LAK on r2SCAN geometries run on amorphous InGaZnO4 (cooled at 270 K/ps), O atom (bonded to 1 In and 2 Ga; to 1 In, 2 Ga and 1 Zn without the defect; 2.92 Å from the defect) at interstitial H (charge -1; as H on metal; nearest metals Zn at 1.6 Å, Ga at 2.4 Å, Ga at 2.6 Å, Zn at 3.3 Å and Zn at 3.4 Å) (remark: such values missed their lab check; a learned potential made the glass; usually not the lowest form at this charge; includes a lasting rearrangement of the glass) finished: ¹⁷O quadrupole coupling C_Q (eQV_zz/h) = 5.36 MHz